Computed values

## W₃TaSe₆Te₂ (Pmm2, #25), substitutional Bi impurity at the Se site (site 1 of 3), dopant: Bi, 2.78%
r2SCAN+D3(BJ) results
density of states within about 0.4 eV of the Fermi level: 0.302 states/eV per atom